Calculated properties

1. Ta2N (P-3m1, trigonal), random distribution of Cu on the Ta sublattice, 18% of Ta sites, equivalent to 12.1 per 100 total lattice sites: GGA-PBEsol d_min(Cu–Cu) 2.41 Å, minimum Cu–N nearest-neighbor distance 2.07 Å, minimum Cu–Ta nearest-neighbor distance 2.57 Å, d_min(N–N) 2.86 Å, minimum N–Ta nearest-neighbor distance 1.94 Å, d_min(Ta–Ta) 2.85 Å